Calculated properties

According to transition-state theory on RPBE with r2SCAN+rVV10's prefactor, an isolated Cu adatom on Cu(111) with 0.25 ML of Ge substituted into the surface layer (remark: not checked against measurements; the added element's arrangement is assumed) has a per-path rate constant for hopping in the lowest-barrier direction at 25 °C of 3e+10 s⁻¹ and a per-path rate constant for hopping in the lowest-barrier direction at 100 °C of 6.7e+10 s⁻¹.
At the transition-state theory on r2SCAN+rVV10 level, a single Mo adatom on Ru(0001) (remark: this method missed its lab check on barriers) shows a per-path rate constant for hopping in the lowest-barrier direction at 25 °C of 210 s⁻¹, a per-path rate constant for hopping in the lowest-barrier direction at 100 °C of 23000 s⁻¹, a per-path rate constant for hopping in the lowest-barrier direction at 250 °C of 4.9e+06 s⁻¹ and a per-path rate constant for hopping in the lowest-barrier direction at 400 °C of 9.5e+07 s⁻¹.